pair of hydrogen atoms in a single oxygen vacancy in a-InGaZnO4 at a low density of 5.24 g/cm³, averaged over sites
functional: DD-PBE0 + transition-state theory with r2SCAN prefactors
remark: a learned potential made the glass; not checked against measurements
decimal logarithm of the per-second rate of the lowest-barrier step from two metal-bonded H to H2 at 100 °C, charge 0: -5.9
decimal logarithm of the per-second rate of the lowest-barrier step from two metal-bonded H to H2 at 250 °C, charge 0: -0.5
decimal logarithm of the per-second rate of the lowest-barrier step from two metal-bonded H to H2 at 400 °C, charge 0: 2.6

α-cristobalite SiO2(101) with 4.9 single silanols per nm², band of the O-H stretch of weakly hydrogen-bonded OH bonded to Si (2 modes per cell) at the reacting site before the step O-H* + SiMe2(NMe2)2 → O-SiMe(NMe2)2* + CH4, 1.6 nm² cell
functional: GGA-PBEsol
remark: such values missed their lab check in r2SCAN+rVV10
intensity-weighted mean harmonic frequency: 3492 cm^-1

SiMe3(NEt2) adsorbed on Ru(0001), with a full layer of H in fcc hollows, coverage 0.99 per nm², intact
functional: r2SCAN+rVV10
remark: at best metastable, as a reacted form is lower in r2SCAN+rVV10
min. nonbonded d(H···Ru), H in adsorbate, Ru in surface: 2.69 Å
largest Δr(C–H) upon adsorption: 0.016 Å
largest Δr(Si–N) upon adsorption: 0.015 Å

HCl on Si(111) whose top Si atoms each carry one OH, molecularly adsorbed at 0.87 per nm²
functional: ωB97M-V//r2SCAN+rVV10
remark: not checked against measurements; partly dissociated, with a bond stretched by over 18%; an idealized termination
E_ad (negative values indicate attraction to the surface): -0.38 eV